{"compound": "Ni5Ir", "space_group": "P-62m, #189", "method": "DFT-r2SCAN", "net spin moment [Bohr magnetons per atom]": 0.8}
{"compound": "BaGeV2O8", "space_group": "C2/m, #12", "method": "DFT-r2SCAN", "single-crystal elastic constant C44 [GPa]": 39.8, "single-crystal elastic constant C55 [GPa]": 30.7, "single-crystal elastic constant C66 [GPa]": 38.6, "single-crystal elastic constant C15 [GPa]": -20.1, "single-crystal elastic constant C25 [GPa]": -9.9, "single-crystal elastic constant C35 [GPa]": -8.3}
{"compound": "Ta2SnB", "space_group": "P6_3/mmc, #194", "method": "DFT-r2SCAN", "CIELAB lightness L*": 70, "a* coordinate in CIELAB color space": 3, "CIELAB b*": -2, "chroma in the CIE L*a*b* colour space": 4}
{"compound": "Sr4CoMn2O9", "space_group": "P1", "method": "r2SCAN+U", "distance between the nearest manganese and oxygen atoms [angstrom]": 1.83, "distance between the nearest cobalt and oxygen atoms [angstrom]": 2.11, "distance between the nearest strontium and oxygen atoms [angstrom]": 2.42}
{"compound": "C7H11NNiO8", "space_group": "P-1, #2", "method": "r2SCAN+U+rVV10 shifted to the HSE06 gap", "long-wavelength index of refraction": 1.69, "ion-clamped dielectric constant": 2.84, "real refractive index (589 nm)": 1.72, "Δn(λ → ∞)": 0.333, "birefringence Δn at 589 nm": 0.365, "V_d": 29}
{"compound": "Co2Ni2Pt", "space_group": "C2/m, #12", "method": "DFT-r2SCAN", "Co 3d partial density of states at the Fermi level per eV per Co atom": 1.04, "Ni 3d partial density of states at the Fermi level per eV per Ni atom": 0.90, "Pt 5d partial density of states at the Fermi level per eV per Pt atom": 0.41}
{"compound": "Ba2SrAl2Sn2", "space_group": "Immm, #71", "method": "DFT-r2SCAN", "DOS(E_F) [per eV per atom]": 0.31}
{"compound": "PtAgAu2", "space_group": "P4/mmm, #123", "method": "DFT-r2SCAN", "CIELAB lightness L*": 80, "a* coordinate in CIELAB color space": 3, "CIELAB b*": 4, "chroma in the CIE L*a*b* colour space": 5}
{"compound": "CaNi2GeAs", "space_group": "I4mm", "method": "DFT-r2SCAN", "400–700 nm absorption cross section per volume of a sphere in water in the small-particle limit [μm²/μm³]": 19, "700–1350 nm absorption cross section per volume of a sphere in water in the small-particle limit [μm²/μm³]": 10}
{"compound": "Ca2Fe9O13", "space_group": "C2/m", "method": "r2SCAN+U", "maximum spin moment within an atomic sphere [μB]": 3.95}
{"compound": "C22H8F8I4", "space_group": "P-1", "method": "r2SCAN+rVV10 shifted to the HSE06 gap", "long-wavelength index of refraction": 1.86, "ion-clamped dielectric constant": 3.47, "real refractive index (589 nm)": 1.93, "Δn(λ → ∞)": 0.260, "birefringence Δn at 589 nm": 0.293, "V_d": 17}
{"compound": "CsLiPuSe3", "space_group": "Cmcm", "method": "r2SCAN+rVV10", "conduction-band effective mass along c [m₀]": 2.9, "electron mass parallel to the a-axis [m₀]": 8.1}